formula	symmetry	case	theory	remark	substitutional energy [eV]
AgAs$_{2}$	P2$_{1}$/c, no. 14	point defect $\mathrm{Cd_{Ag}}$, 1/8 substitution	PET-MAD-S 1.6+D3(BJ) (machine-learned potential)	-	-0.31
HfTaS2Se2	#12	point defect Br_S, 1 in 12	PET-MAD-S 1.6 (machine-learned potential)	doubtful: it includes the strain energy of another functional's geometry	0.04
MgNiSi$_{3}$	C2/m, no. 12	point defect $\mathrm{Fe_{Ni}}$, 1/10 substitution	PBEsol	-	0.17
SrPdCuAsSb	Cmme, no. 67	point defect $\mathrm{Ge_{As}}$, 1/6 substitution	r2SCAN	doubtful: it includes the strain energy of another functional's geometry	0.38
hexagonal magnesium diboride	-	point defect $\mathrm{Br_{B}}$, 1/48 substitution	PBEsol	-	2.87
Ca$_{4}$SeTe$_{3}$	Cmmm, no. 65	point defect $\mathrm{As_{Se}}$, 1/4 substitution	PET-MAD-S 1.6+D3(BJ) (machine-learned potential)	-	2.36
Ca2Pt4ZnSn3	C222	In substituting for Sn (4-fold site), 1 in 9	BEEF-vdW	doubtful: it includes the strain energy of another functional's geometry	0.24
Ag$_{5}$Cu$_{3}$	Pmm2, no. 25	point defect $\mathrm{Au_{Cu}}$ (site 2 of 2), 1/12 substitution	PBEsol	-	-0.19
Ti$_{6}$Pb$_{2}$O	P$\bar{3}$m1, no. 164	point defect $\mathrm{Bi_{Pb}}$, 1/6 substitution	SevenNet-l3i5 (machine-learned potential)	-	-0.01
Y6NiSn2	P-62m	Ge substituting for Sn, 1 in 6	LDA	doubtful: it includes the strain energy of another functional's geometry	0.03
ThCdNAs	R$\bar{3}$m, no. 166	point defect $\mathrm{C_{N}}$, 1/8 substitution	PET-OMat-S+D3(BJ) (machine-learned potential)	-	3.64
InAl$_{5}$N$_{5}$As	P3m1, no. 156	point defect $\mathrm{S_{N}}$ (site 1 of 5), 1/15 substitution	PET-OMat-S (machine-learned potential)	-	1.86
MgSc3Ni8	Cm	Cu substituting for Ni (site 1 of 4), 1 in 24	HSE06	-	0.22
double perovskite strontium aluminum niobate	-	point defect $\mathrm{Fe_{Nb}}$, 1/4 substitution	PBEsol	-	6.53
Sc$_{2}$TiSnN	P4/mmm, no. 123	point defect $\mathrm{La_{Sc}}$, 1/12 substitution	N12	doubtful: it includes the strain energy of another functional's geometry	1.44
TiMn$_{3}$Ir$_{2}$Al$_{2}$	P$\bar{4}$m2, no. 115	point defect $\mathrm{Ta_{Ti}}$, 1/4 substitution	MACE-MPA-0 (machine-learned potential)	-	0.54
SrBi$_{2}$O$_{4}$	C2/m, no. 12	point defect $\mathrm{S_{O}}$ (site 2 of 4), 1/16 substitution	PBEsol	doubtful: it includes the strain energy of another functional's geometry	1.61
VTeSe4	C2/m	Sb substituting for Te, 1 in 6	r2SCAN	doubtful: it includes the strain energy of another functional's geometry	-0.76
La$_{3}$GaAl$_{3}$	P$\bar{1}$, no. 2	point defect $\mathrm{Ba_{La}}$ (14-fold site), 1/12 substitution	HSE06	doubtful: it includes the strain energy of another functional's geometry	0.98
rubidium hexabromotitanate(IV)	Fm$\bar{3}$m, no. 225	point defect $\mathrm{In_{Ti}}$, 1/4 substitution	r2SCAN	-	3.54
rock-salt TiC	Fm-3m	Ag substituting for Ti, 1 in 16	HSE06	-	8.20
BaPtSi3	I4mm	Au substituting for Pt, 1 in 5	r2SCAN	-	1.22
6R-TaS2	R3m	Lu substituting for Ta (site 1 of 2), 1 in 8	rVV10	-	-1.40
HfNiP	P$\bar{6}$m2, no. 187	point defect $\mathrm{Al_{Ni}}$, 1/12 substitution	r2SCAN+rVV10	-	2.10
α-calcium difluoride	-	point defect $\mathrm{Ni_{Ca}}$, 1/8 substitution	r2SCAN	doubtful: the run may have ended in a false, metastable or unconverged electronic or spin state	8.24
LaZnAl	P4/nmm, no. 129	point defect $\mathrm{Ga_{Al}}$, 1/8 substitution	HSE06	-	-0.21
Ca$_{2}$Ir$_{3}$RhP$_{4}$	C222, no. 21	point defect $\mathrm{As_{P}}$ (site 1 of 3), 1/12 substitution	r2SCAN	-	0.87
TiNb$_{3}$C$_{2}$P$_{2}$	P3m1, no. 156	point defect $\mathrm{Se_{P}}$ (next to 3 Nb and 3 Ti), 1/8 substitution	r2SCAN+SOC	doubtful: it includes the strain energy of another functional's geometry	0.24
K2NiF4-type C2S	I4/mmm, no. 139	point defect $\mathrm{Ir_{Ca}}$, 1/10 substitution	HSE06	doubtful: it includes the strain energy of another functional's geometry	8.45
YSc$_{6}$InN$_{8}$	C2/m, no. 12	point defect $\mathrm{Si_{N}}$ (next to 4 Sc and 2 Y), 1/16 substitution	HSE06	-	7.62
černýite (CCdTS)	-	vanadium-on-cadmium substitution, 1/4 substitution	HSE06	doubtful: it includes the strain energy of another functional's geometry	1.05
CdAt$_{3}$	C2, no. 5	point defect $\mathrm{Br_{At}}$ (site 1 of 4), 1/24 substitution	PBEsol	-	-0.53